Computed values

## NiAuAgIn₂ (P3m1, trigonal)
PET-OMat-S (machine-learned potential) results
C44: 31.00 GPa
Poisson's ratio (Voigt–Reuss–Hill average): 0.396
isotropic aggregate VP: 3.319 km/s
polycrystalline shear wave velocity: 1.378 km/s
Debye temperature (elastic): 172.2 K

## neptunium triiodide (P6₃/m, hexagonal)
SevenNet-0+D3(BJ) (machine-learned potential) results
C44: 24.27 GPa
Poisson's ratio (Voigt–Reuss–Hill average): 0.261
isotropic aggregate VP: 2.517 km/s
polycrystalline shear wave velocity: 1.432 km/s
Debye temperature (elastic): 143.9 K

## Mn₂Fe₅In (I4/mmm, tetragonal)
DFT (PBEsol) results
C44: 140.9 GPa
maximum spin magnetic moment on a single atom: 2.561 μB
Poisson's ratio (Voigt–Reuss–Hill average): 0.348
isotropic aggregate VP: 5.423 km/s
polycrystalline shear wave velocity: 2.620 km/s
Debye temperature (elastic): 385.2 K

## HfFe₄Ag (F4̄3m, cubic)
DFT (r2SCAN) results
C44: 100.8 GPa
maximum spin magnetic moment on a single atom: 2.626 μB
Poisson's ratio (Voigt–Reuss–Hill average): 0.268
isotropic aggregate VP: 5.128 km/s
polycrystalline shear wave velocity: 2.888 km/s
Debye temperature (elastic): 396.3 K

## InAlPBi (P3m1)
PBEsol+D3 results
C44: 18.25 GPa
Poisson's ratio (Voigt–Reuss–Hill average): 0.309
isotropic aggregate VP: 3.922 km/s
polycrystalline shear wave velocity: 2.063 km/s
Debye temperature (elastic): 225.2 K

## dhcp Pd (P63/mmc)
PET-MAD-S 1.6 (machine-learned potential) results
C44: 33.88 GPa
Poisson's ratio (Voigt–Reuss–Hill average): 0.392
isotropic aggregate VP: 4.357 km/s
polycrystalline shear wave velocity: 1.838 km/s
Debye temperature (elastic): 251.2 K
lab value: Pd (Fm-3m): transverse speed of sound 1932 m/s (polycrystal, 293 K), Debye temperature 271 K (calorimetric, low-temperature limit); Pd (fcc, Fm-3m): Poisson's ratio 0.39 (298 K, annealed), longitudinal speed of sound 4540 m/s (293 K)

## YbMn₂Sn₂ (I4/mmm, tetragonal)
MACE-MPA-0 (machine-learned potential) results
remark: not the ground state
C44: 25.42 GPa
Poisson's ratio (Voigt–Reuss–Hill average): 0.263

## PdCo2PtGe2 (P3m1)
PET-OMat-S (machine-learned potential) results
C44: 42.44 GPa
Poisson's ratio (Voigt–Reuss–Hill average): 0.379
isotropic aggregate VP: 4.044 km/s
polycrystalline shear wave velocity: 1.783 km/s
Debye temperature (elastic): 248.4 K